First-principles data

Q: What does r2SCAN+U give for the (11-20) Sr3YFeO6 surface in R-3c (terminated by 2 Sr, with 2 O beneath)?
A: The E_surf is 0.97 J m⁻².

Q: What does r²SCAN give for the (01-12) Ag3PdF8 surface in R-3m (terminated by half a plane of Ag, with F beneath)?
A: The E_surf is 0.51 J m⁻².

Task: estimate the r²SCAN result for the (100) surface of LiGaCl4 in P21/c (ending in Cl over Li).
Answer: E_surf 0.08 J m⁻²

Task: estimate the HSE result for the (01-12) 33R-SiC surface (Si-terminated, with C (out of SiC) and Si beneath, from the bulk band edges).
Answer: CBM depth below vacuum 3.25 eV
In the lab, SiC (6H, P63mc) shows an electron affinity of 3.7 eV (300 K).

Task: estimate the r2SCAN+U result for a random alloy of Co0.75Mg0.25F2 in P42/mnm.
Answer: average sphere-integrated spin moment magnitude per Co atom 2.64 Bohr magnetons

Q: What does r2SCAN with HSE06 band edges give for the Rh self-interstitial (Rh_i) in ZnRh2O4 spinel (remark: further charges may be stable)?
A: The trap level Et − Ev (2+/3+) is 0.54 eV, the trap depth Ec − Et (2+/3+) is 2.37 eV, the trap level Et − Ev (+/2+) is 1.29 eV, the trap depth Ec − Et (+/2+) is 1.61 eV, the trap level Et − Ev (0/+) is 1.45 eV and the trap depth Ec − Et (0/+) is 1.45 eV.

Task: estimate the r²SCAN result for the (10-11) CaLa5In3 surface in P-62m (terminated by half a plane of LaIn, with La beneath).
Answer: work function Φ 2.94 eV

Task: estimate the r2SCAN with HSE06 band edges result for a vacant Cu site (Va_Cu) in CuMg2InS4 in I-42m (remark: further charges may be stable).
Answer: zero-phonon transition energy for electron capture by the q = 0 defect 1.96 eV, reorganisation energy λ for electron capture by a centre of charge 0 0.11 eV, PL peak position for radiative electron capture by the 0 charge state 1.85 eV and emission FWHM at 300 K for electron capture in charge state 0 0.18 eV